DFT results

## Co solute at the Cu Σ5(310)[001] STGB (fcc), substituting for Cu, 1.24 solute atoms per nm²
r2SCAN results
minimum Co-Cu internuclear distance: 2.58 angstrom
Bader-analysis charge state of the cobalt solute (negative = electrons gained): 0.33 e
expansion normal to the boundary relative to the clean boundary: 0.01 angstrom
Co solute magnetic moment: 1.98 μB